DFT results

| Formula | Symmetry | Case | Functional | Result |
|---|---|---|---|---|
| TaTiPt10 | Pmmm | with the lattice vectors of TaTiIr10 | r²SCAN | density of states within about 0.4 eV of the Fermi level 0.682 states/eV per atom |
| BaP3 | P21/c | - | revPBE0 | computed band gap 2.85 eV |